DFT results

| Compound | Symmetry | Case | Theory | Average lattice thermal conductivity at 300 K (r2SCAN+rVV10) [W/(m·K)] | Smallest eigenvalue of the κL tensor at 300 K (r2SCAN-BTE) [W/(m·K)] | Highest-to-lowest directional ratio of lattice thermal conductivity κl at 300 K obtained by solving the BTE with r2SCAN force constants | Mean fractional phonon linewidth at T = 300 K from r²SCAN Boltzmann transport calculations [%] | Proportion of κL due to wave-like phonon tunnelling at 300 K (Boltzmann equation, r2SCAN) [%] |
|---|---|---|---|---|---|---|---|---|
| Mo2AsTe4 | P-3m1, #164 | temperature: 300 | Boltzmann equation in r²SCAN+rVV10 | 19.2 | 1.00 | 28.19 | 0.39 | 0.34 |
| Tl2BaSnSe4 | P-421c, #114 | temperature: 300 | Boltzmann equation in r²SCAN+rVV10 | 0.29 | 0.29 | 1.03 | 7.94 | 48.01 |